DFT results

At the B3LYP-D4/C-PCM with 12 explicit outer waters level, [Ru(C$_{2}$H$_{7}$NO)(H$_{2}$O)$_{4}$]³⁺(aq) (octahedral, doublet, ligand bound by 1 alcohol OH and 1 amine N, protonated at coordinated alcohol O; ligand, in any protonation state: ethanolamine) shows a mean bond length from Ru to the ligand's alcohol OH of 2.039 Å, a mean length of the Ru–N bonds to the ligand's amine donors of 2.082 Å, an average Ru–OH₂ bond length of 2.065 Å, a number of H-bonds donated by the solute to the outer waters of 11 and a number of H-bonds accepted from outer-shell waters of 1.